amorphous HfO2 on amorphous In2O3, Hf atom (bonded to 6 O at 1.94 to 2.45 Å and 1 S at 2.74 Å; bonded to the added S; 3.4 Å into the amorphous HfO2 from the interface) at an O vacancy with added S (charge +2; 2.6 Å into the amorphous HfO2 from the interface) in a stack
functional: HSE06 ΔSCF
remark: atoms' shifts narrowly missed their lab check; one small model of the interface; includes a wider rearrangement of the stack; the frozen core made Hf's shifts 21% too large in test molecules
Hf 4f core-level shift relative to the same atom in the defect-free structure: 0.01 eV

bare (110)-oriented tungsten surface, surface W atom (bonded to 10 W, and to 2 Cl of the adsorbate; 0.1 Å above the adsorbate-free surface's top heavy atom) beside the adsorbed product of the step TiCl2* → TiCl* + Cl* (earlier: TiCl4 dissociates at its bond to Cl, then the fragment gives Cl to the face), coverage 0.88 per nm²
functional: RPBE ΔSCF on r²SCAN+rVV10 geometries
remark: its lab check passed, but had no case like this; the product may have lower forms
W 4f7/2 core-level binding energy (CLBE, Fermi-level reference, aligned to one measured peak): 31.37 eV
W 4f7/2 binding energy shift relative to the substrate peak: -0.02 eV

amorphous Ga2O3 (a-Ga2O3), Ga atom (bonded to 4 O; 2.43 Å from the defect) at an O vacancy holding two H (charge +2; as one H on metal and a hydroxyl; the missing O was bonded to 3 Ga; nearest metals Ga at 1.8 Å, Ga at 1.9 Å, Ga at 2.3 Å, Ga at 3.0 Å and Ga at 3.7 Å)
functional: LAK on r²SCAN geometries
remark: such values missed their lab check; a learned potential made the glass
gallium-71 quadrupolar coupling C_Q: -19.9 MHz

bare (100)-oriented copper surface, O atom (bonded to C; one of 4 alike) of intact adsorbed Mo(CO)6, coverage 0.99 per nm²
functional: r²SCAN on r²SCAN+rVV10 geometries
remark: at best metastable, as a reacted form is lower
ground-state q_Bader(O): -1.16 e
Bader atomic charge q(O) in the core-hole final state, hole charge counted: -0.74 e
increase in the adsorbate's Bader electron population with the core hole (an overestimate of the charge transfer): 0.90

non-crystalline TiSi2O6, one CO molecule, at one cell's lowest site, centred 3.12 Å from the nearest atom of the undisturbed glass, closest contact C to Ti 2.44 Å
functional: r²SCAN+rVV10
remark: not checked against measurements; a learned potential made the glass
E_sol (vs. free gas, < 0 if bound): -0.56 eV
change in zero-point energy on dissolution: 0.05 eV

H interstitial in the interfacial region of HfO2 on Ga-terminated (001) GaAs, 5.4 Å into the GaAs from interface 2, the lower cation-terminated (001) face of GaAs against HfO2, bonded to 1 As + 1 Ga at charge +1, bonded to 1 Ga at charge -1
functional: DFT-HSE06
remark: one site in one model; its depth differs with its charge; this method missed its lab check
ε(+1/-1) − E_VBM, GaAs: 0.82 eV
(+1/-1) charge transition level below the CBM of GaAs: 0.43 eV
+1/-1 trap level above the valence band edge of amorphous HfO2: 3.05 eV
depth of the (+1/-1) defect level below the conduction band edge of amorphous HfO2: 2.51 eV

monoclinic hafnia in No. 14, Sc-Y pair (Sc_Hf–Y_Hf), charge -1, spin 1/2, about C1 symmetry, nucleus: O with 1 Sc at 2.15 Å and 2 Hf at 2.17 to 2.22 Å, with the most spin
functional: PBEsol on HSE06 geometries
remark: this charge is never the stable one
isotropic ¹⁷O HFCC: -18.2 MHz
¹⁷O anisotropic HFCC A_aniso (A∥ = A_iso + 2A_aniso): -71.4 MHz
¹⁷O CQ: -7.68 MHz
site spin magnetisation (Voronoi-cell integration): 0.488 electrons

near-interface O vacancy complexed with 2 H atoms at o-Hf0.5Zr0.5O2(100)/a-SiO2, 3.0 Å into the orthorhombic Hf0.5Zr0.5O2 from interface 1
functional: DFT-HSE06
remark: one site in one model; a nearby site is lower; a lower state of another sort isn't counted; the passivant doesn't stay bonded at the defect; its depth differs with its charge; not checked against measurements
binding energy (positive if bound) relative to 2 free H atoms (Fermi level at the VBM of orthorhombic Hf0.5Zr0.5O2): 10.11 eV
binding energy (positive if bound) relative to 2 free H atoms (Fermi level at mid-gap of orthorhombic Hf0.5Zr0.5O2): 4.55 eV

reaction TiF2* → TiF* + F* on Al-terminated γ-TiAl(110) precovered with 17.5 Al per nm², 1.37 nm² cell
functional: harmonic transition-state theory on r²SCAN+rVV10//rev-vdW-DF2
remark: the same calculation in rev-vdW-DF2 missed its lab check on clean surfaces' barriers; the slab's lower magnetic state isn't used
log₁₀ of the forward rate constant kf (s⁻¹) at 200 °C: 6.2
log₁₀ of the forward rate constant kf (s⁻¹) at 300 °C: 7.4
log₁₀ of the forward rate constant kf (s⁻¹) at 400 °C: 8.2
common logarithm of the rate constant of the back reaction in s⁻¹ per site, at 300 °C and unit coverages: 8.1

gaseous Zr(SiMe3)(OMe)3, name: trimethoxo(trimethylsilyl)zirconium
functional: ωB97M-V//ωB97X-D3(BJ)
remark: the ion is at best metastable
Zr 4d character of the excess-electron orbital in the relaxed anion: 70 %
Zr 5s character of the excess-electron orbital in the relaxed anion: 14 %
O 2p character of the excess-electron orbital in the relaxed anion: 4 %
proportion of the additional electron's orbital in the relaxed negative ion not described by the free atoms' occupied shells: 5 %
RMS orbital radius of the additional electron in the relaxed negative ion: 1.9 Å

bare Ti(0001), Si atom (in C4H10NSi; bonded to N and 2 C, and to 2 Ti of the surface) of reacted SiMe2(NMe2)2 (split into C4H10NSi (on Ti), 2 × H (on Ti) and C2H6N (on Ti)), coverage 0.84 per nm²
functional: r²SCAN on r²SCAN+rVV10 geometries
remark: other products may be lower
ground-state q_Bader(Si): 1.67 e
Bader atomic charge q(Si) in the core-hole final state, hole charge counted: 0.99 e
increase in the adsorbate's Bader electron population with the core hole (an overestimate of the charge transfer): 0.81

molybdenite (molybdenum disulphide) in No. 194, Nb-P pair (Nb_Mo–P_S), 2H polytype, at the measured lattice, charge 0
functional: DFT-r2SCAN
remark: such values missed their lab check, which had only other elements
initial-state shift in S 2p core-electron binding energy (ΔCEBE) from its perfect-crystal value, for a single atom 4.0 Å from the defect center: -0.23 eV
ΔEB(S 2p) relative to the perfect crystal (initial state, mean of 2 atoms 4.1 Å from the defect centre): -0.15 eV
ΔEB(Mo 3d) relative to the perfect crystal (initial state, mean of 2 atoms 4.1 Å from the defect centre): -0.21 eV

oxygen vacancy with incorporated hydrogen near the interface between amorphous La2O3 and the amorphous SiO2 beneath it, 3.1 Å into the amorphous La2O3 from interface 1
functional: TASK
remark: one site in one model; shallow levels aren't counted; the passivant doesn't stay bonded at the defect; includes a wider rearrangement of the stack
equilibrium trap charge state with EF at Ev of a-La2O3: 3 e
q(EF = E_CBM), a-La2O3: -1 e

rock salt GaN with Ca on 25% of the cation sites and Sn on 25% of the cation sites, stress-free, one quasi-random Ga24Ca12Sn12N48 cell
functional: DFT-r2SCAN
remark: the same calculation in r2SCAN+rVV10 missed its lab check
energy relative to the wurtzite-type (B4) structure: 288.6 meV per formula unit

otherwise clean Ge(001)-2×1, reaction NH2* → NH* + H* (decomposition of an adsorbed fragment; the group's H moves to a surface Ge atom that is two bonds from its site, and its N atom bonds to a surface Ge atom that is bonded to its site) at neighbouring atoms of two dimers in one row (Ge-NH2 and Ge-H), 2.56 nm² cell
functional: r²SCAN+rVV10
remark: a state with two lone dangling bonds may have a lower, spin-polarized form; its electronic state is in doubt
d_H-Ge (new bond, final state): 1.54 Å
d_N-Ge (new bond, final state): 1.89 Å

α-cristobalite SiO2(101) slab terminated by 4.9 single Si–OH groups per nm² of surface, etch step (*CH2)2(*O)SiF + HF(g) + NH3(g) → (*CH2)2SiF2 + *OH + NH3(g) (HF breaking the Si-O back bond, with NH3 as the proton's relay; CH2 in place of two of the site's O neighbours), 1.63 nm² cell
functional: RPBE//r²SCAN+rVV10
remark: r2SCAN+rVV10 missed its lab check on barriers
intrinsic activation barrier (referenced to the adsorbed reactants): 2.06 eV
barrier height relative to the separated reactants: 1.05 eV
reverse barrier from the adsorbed products: 0.66 eV

gas-phase proton-transfer reaction BCl(OCH3)2 + CH3OH → B(OCH3)3 + HCl
functional: transition-state theory with Eckart tunneling on CCSD(T)//ωB97X-D3(BJ)
remark: the same calculation in ωB97M-V missed its lab check on rates
log₁₀[k∞(100 °C)/(cm³ molec⁻¹ s⁻¹)]: -19.1
log₁₀[k∞(200 °C)/(cm³ molec⁻¹ s⁻¹)]: -18.2
log₁₀[k∞(300 °C)/(cm³ molec⁻¹ s⁻¹)]: -17.6
log₁₀[k∞(400 °C)/(cm³ molec⁻¹ s⁻¹)]: -17.1

a-In–Ga–Zn–O with cation ratio In:Ga:Zn = 4:1:1, O atom (bonded to 2 In and 1 Zn; 3.07 Å from the defect) at an O vacancy holding one H (charge -1; as H on metal; the missing O was bonded to 3 In and 1 Zn; nearest metals In at 1.9 Å, Zn at 2.2 Å, In at 2.3 Å, In at 2.5 Å and Ga at 3.2 Å)
functional: DFT-r2SCAN
remark: such values missed their lab check; a learned potential made the glass; it may ionize in a larger cell; metals trap two of the electrons, and in HSE06 such forms are almost never as stable as charge +1
¹⁷O C_Q: 5.45 MHz
asymmetry parameter η of the electric field gradient tensor: 0.51

Ru2Al3 in I4/mmm, Mn migration by the vacancy mechanism, on Ru's site, paired with a vacancy of Ru
functional: RPBE on r²SCAN geometries
remark: not checked against measurements
solute–vacancy binding energy (positive = attractive): 0.04 eV

a-In–Ga–Zn–O with cation ratio In:Ga:Zn = 2:1:1, In atom (bonded to 5 O; 2.79 Å from the defect) at an O vacancy holding two H (charge +2; as one H on metal and a hydroxyl; the missing O was bonded to 1 In, 2 Ga and 1 Zn; nearest metals Ga at 1.7 Å, Zn at 2.0 Å, In at 2.2 Å, Ga at 2.9 Å and In at 3.8 Å)
functional: DFT-r2SCAN
remark: such values missed their lab check, which had only other elements; a learned potential made the glass
¹¹⁵In nuclear quadrupole coupling constant (C_Q): -109 MHz
asymmetry parameter η of the electric field gradient tensor: 0.72

α-gallium(III) nitride, Cd-Sn pair (Cd_Ga–Sn_Ga), charge +1, spin 1/2, about Cs symmetry, nucleus: Cd with 4 N at 2.13 to 2.25 Å, part of the defect, 2.25 Å from the atom with the most spin
functional: DFT-HSE06
remark: the isotropic part lacks core polarization
isotropic part of the hyperfine interaction with cadmium-111: 422 MHz
axial part (A∥ − a_iso)/2 of the cadmium-111 hyperfine interaction: -51.5 MHz

reaction Ru(CH2CHCHCH2)(PhEt)* → Ru(CH2CHCHCH2)* + PhEt* on Ru(10-15) precovered with 11.8 H per nm², 1.69 nm² cell, PhEt: ethylbenzene
functional: optB88-vdW//rev-vdW-DF2
remark: the same calculation in rev-vdW-DF2 missed its lab check on clean surfaces' barriers
apparent activation energy relative to the gas-phase reactant: -2.67 eV

polar orthorhombic (Pca21) HfO2 with La on 12.5% of the cation sites and F on 6.25% of the anion sites, stress-free, one quasi-random Hf28La4O60F4 cell, single domain, axis 1 the long one and 3 along the polarization as counted from fluorite
functional: DFT-HSE06
remark: not checked against measurements
d33: -1.1 pm/V
d31: -6.3 pm/V
d32: -1.0 pm/V
d15: -4.6 pm/V
d24: 5.5 pm/V
effective thin-film piezoelectric constant d33,f, clamped in plane, along c: -3.09 pm/V

In-Ga-O in the amorphous phase (In:Ga at. ratio 3:1), O atom (bonded to 3 In; 3.21 Å from the defect) at interstitial H (charge -1; as H on metal; nearest metals Ga at 1.6 Å, Ga at 2.9 Å, In at 2.9 Å, In at 3.0 Å and Ga at 3.2 Å)
functional: DFT-r2SCAN
remark: such values missed their lab check; a learned potential made the glass; usually not the lowest form at this charge
¹⁷O C_Q: 5.13 MHz
asymmetry parameter η of the electric field gradient tensor: 0.40

aqueous-phase oxidation of the Ge-Ge bond of GeH(GeH3)2-GeH3 (Ge cluster model) by H2O2 + HF, 3 further explicit waters, etchant at 1 mol/L, its parts already together, one-step oxidation
functional: LC-ωPBE-D3(BJ)/SMD//B3LYP-D4
remark: this method missed its lab check; B3LYP-D4 and ωB97M-V disagree, so the saddle may be misplaced; ωB97M-V's barriers for Ge and SiGe are far above those from measured etch rates
activation free energy at 25 °C (largest rise from the reactants or any earlier minimum): 185.6 kJ/mol
log₁₀(k_TST/s⁻¹) per bond (25 °C, [preassociated etchant] = 1 M): -19.7

CH3/CoSi2(111) (Si termination, PF3 precoverage 1.8 nm⁻²), 1.12 nm² cell
functional: r²SCAN+rVV10//rev-vdW-DF2
remark: the same calculation in rev-vdW-DF2 missed its lab check on clean surfaces
E_ads (negative if bound): -2.25 eV
ΔΔE_ads vs. clean surface (positive = weaker binding): 0.09 eV

superlattice of alternating (110) layers of perovskite CaTiO3 and CaZrO3, 1 and 1 cation planes in turn, stress-free, space group P21/c, pseudocubic axes a ≤ b
functional: DFT (LDA)
remark: the same calculation in PBEsol on the r2SCAN+rVV10 structure missed its lab check
optical dielectric constant along the a axis: 5.25
clamped-ion permittivity along the b axis: 5.19
high-frequency dielectric constant along c: 4.91

second saddle point along the reaction path for Al–As bond rupture by HF in water-solvated AlCl2(H2O)-AsH2 (cluster model for AlAs), 3 further explicit waters, etchant at 1 mol/L, direct path with no adduct; at this point: Al-F forms, Al-As breaks and 2 H transfers
functional: B3LYP-D4/C-PCM
r(Al–As_leaving): 2.539 Å
magnitude of the imaginary wavenumber: 80 cm-1
forming Al–F bond distance: 2.718 Å
angle between the incoming and leaving groups at the reaction center: 171 degrees

pseudomorphic Al0.25Ga0.75N on GaN(0001), N atom (bonded to 4 Ga at 1.94 to 1.96 Å; 3.2 Å from the defect's centre; 4.2 Å into the GaN from the interface at the Ga face (0001) of GaN) at an N vacancy (charge 0; spin moment 1 μB; 4.2 Å into the GaN from the interface at the Ga face (0001) of GaN) in a stack
functional: PBEsol ΔSCF on HSE06 geometries
remark: atoms' shifts narrowly missed their lab check; one small model of the interface; the alloy is an ordered stand-in
initial-state contribution to the N 1s core-level shift relative to the same atom without the defect: 0.03 eV
final-state contribution to the N 1s core-level shift relative to the same atom without the defect: -0.16 eV

amorphous In-Ga-Zn oxide (In:Ga:Zn = 1:1:2), O atom (bonded to 1 In, 1 Ga and 1 Zn; 2.82 Å from the defect) at an O vacancy (charge 0; the missing O was bonded to 2 Ga and 1 Zn; nearest metals Zn at 1.5 Å, Ga at 1.8 Å, Ga at 2.1 Å, Zn at 3.1 Å and Zn at 3.3 Å)
functional: DFT-r2SCAN
remark: such values missed their lab check; a learned potential made the glass; includes a lasting rearrangement of the glass
¹⁷O C_Q: 5.69 MHz
asymmetry parameter η of the electric field gradient tensor: 0.56

dititanium nitride (Ti2N) in No. 136, Ir diffusion via vacancies, on Ti's site, paired with a vacancy of Ti
functional: DFT-r2SCAN
remark: this method missed its lab check
Ea for diffusion at constant cv: 1.74 eV

pristine (001) facet of C54-type TiSi2, O atom (in C6MoO5; bonded to C; one of 4 alike) of reacted Mo(CO)6 (split into C6MoO5 (on Si and Ti) and O (on Si and Ti)), coverage 0.64 per nm²
functional: PBEsol ΔSCF on r²SCAN+rVV10 geometries
remark: not checked against measurements; the thin slab distorts; the surface is metastable, as it has a lower form; other products may be lower
O 1s XPS chemical shift (work function of the adsorbate-free surface added) from O bound to C in gas-phase molybdenum hexacarbonyl: -3.40 eV